Formula	Space group	System	Method	Remark	Result
MgZn3Se3Te	P3m1	+0.5% biaxial strain in the (11-20) plane	HSE06	-	theoretical band gap 1.5 eV
ScTa5	Cmmm, no. 65	-	PET-MAD-S 1.6 (machine-learned potential)	without LO-TO splitting	top optical phonon 216 cm⁻¹